Computed values

| Crystal | Space group | System | Functional | Dimensionless figure of merit at 900 K, optimized over hole concentration, with the phonon thermal conductivity scaled from 300 K |
|---|---|---|---|---|
| ordered SiTe0.5S0.5 | P2_1 | temperature: 300 | derived from AMSET without the carriers' screening of phonons (r2SCAN's bands fitted to HSE06's, with spin-orbit coupling), and from the phonons' Boltzmann equation (r2SCAN+rVV10) | 0.63 |
| Na3HTe | Pnma | - | derived from AMSET without the carriers' screening of phonons (r2SCAN's bands fitted to HSE06's, with spin-orbit coupling), and from the phonons' Boltzmann equation (r2SCAN) | 0.28 |
| Bi2SeS2 | R-3m | temperature: 300 | derived from AMSET without the carriers' screening of phonons (r2SCAN's bands fitted to HSE06's, with spin-orbit coupling), and from the phonons' Boltzmann equation (r2SCAN+rVV10) | 1.10 |
| BaSnS3 (barium tin sulfide) | Pnma | temperature: 300 | derived from AMSET without the carriers' screening of phonons (r2SCAN's bands fitted to HSE06's, with spin-orbit coupling), and from the phonons' Boltzmann equation (r2SCAN) | 0.38 |
| AgInTeSe | I2_12_12_1 | temperature: 300 | derived from AMSET without the carriers' screening of phonons (r2SCAN's bands fitted to HSE06's, with spin-orbit coupling), and from the phonons' Boltzmann equation (r2SCAN) | 2.00 |
| LiGa6Si (lithium gallium silicide) | R-3m | temperature: 300 | derived from AMSET without the carriers' screening of phonons (r2SCAN's bands fitted to HSE06's, with spin-orbit coupling), and from the phonons' Boltzmann equation (r2SCAN+rVV10) | 2.58 |
| Y3AlTe4Se2 | Cmc2_1 | temperature: 900, bands: hse06, carriers: holes, doping: 19 | derived from AMSET without the carriers' screening of phonons (r2SCAN's bands fitted to HSE06's, with spin-orbit coupling), and from the phonons' Boltzmann equation (r2SCAN+rVV10) | 0.63 |
| In2SeS2 | I41md | - | derived from AMSET without the carriers' screening of phonons (r2SCAN's bands fitted to HSE06's, with spin-orbit coupling), and from the phonons' Boltzmann equation (r2SCAN+rVV10) | 0.24 |
| cubic antiperovskite Sr3BiN | - | temperature: 300 | derived from AMSET without the carriers' screening of phonons (r2SCAN's bands fitted to HSE06's, with spin-orbit coupling), and from the phonons' Boltzmann equation (r2SCAN) | 0.38 |
| WFeGe (tungsten iron germanide) | F-43m | temperature: 300 | derived from AMSET without the carriers' screening of phonons (r2SCAN's bands fitted to HSE06's, with spin-orbit coupling), and from the phonons' Boltzmann equation (r2SCAN) | 0.93 |
| CsAg3S2 (cesium silver sulfide) | P-3m1 | temperature: 900, bands: hse06, carriers: holes, doping: 19 | derived from AMSET without the carriers' screening of phonons (r2SCAN's bands fitted to HSE06's, with spin-orbit coupling), and from the phonons' Boltzmann equation (r2SCAN) | 0.98 |
| ordered Ga0.25Al0.75As | P-43m | - | derived from AMSET without the carriers' screening of phonons (r2SCAN's bands fitted to HSE06's, with spin-orbit coupling), and from the phonons' Boltzmann equation (r2SCAN) | 0.25 |